First-principles data

* ordered Hf0.5Zr0.5C(10-10) in R-3m, 5.7 Å thick film: PBEsol mean nearest-neighbour distance 2.133 Å, slab thickness between the outermost nuclei 4.368 Å, shortest nearest-neighbor distance 2.117 Å
* ordered W0.5Mo0.5Se2 in Pmmn, 2D slab, 1-layer: r²SCAN+D3(BJ) mean nearest-neighbour distance 2.528 Å, thickness excluding van der Waals radii 3.326 Å, a-axis lattice constant 3.304 Å, b-axis lattice constant 5.724 Å